Computed values

Compound  Space group  System  Functional  Remark  Result  experimental value
CoCuSn₂  I4̄m2, #119  -  PBEsol  -  theoretical band-gap energy 0.00 eV  -
AlB2-type BaGa₂  -  -  PBEsol  -  ab-plane electron-phonon resistivity at room temperature 94.94 uOhm cm; e-ph resistivity at room temperature (I ∥ c) 219.7 uOhm cm; λ 0.683; electron mean free path λ (300 K) 2.743 nm  -
NbRh₃Ga₂  P4/mmm, #123  -  HSE03  -  density of states within about 0.2 eV of the Fermi energy 0.278 states/eV per atom  -
TiTaAl₂  Cmmm, #65  -  PET-OMAD-S (machine-learned potential)  -  V/N 16.0 Å^3/atom  -
ScIn₂AlN₄  Pmm2, #25  -  r2SCAN  -  electron band mass 0.18 m0  -
HfTiSn₄  I422, #97  -  HSE06  doubtful: the cell and its end members may not have kept one structure  formation energy referenced to the I4/mcm phases of HfSn₂ and TiSn₂ 7.644 meV per atom  -
InGaTe  P3m1, #156  -  PET-OMAD-S (machine-learned potential)  -  V/N 26.4 Å^3/atom  -
Zr2MgAl  Pmmm  -  MS-B86bl  -  heat of formation -0.19 eV atom⁻¹  -
ramsdellite TiO2  Pnma  +1.2% biaxial strain in the (100) plane  HSE06  -  theoretical band-gap energy 4.09 eV  TiO2 (TiO2(B)): band gap 3.0 eV (n-type)
W₄SiGe₇  Imm2, #44  -  r2SCAN  -  V/N 14.9 Å^3/atom  -
CaCdSn2O6  Imm2  -  HSE06  -  theoretical E_g (direct) 3.252 eV  -
MgCd₂ZnTe₄  R3m, #160  -  LDA  -  heat of formation -0.47 eV atom⁻¹  -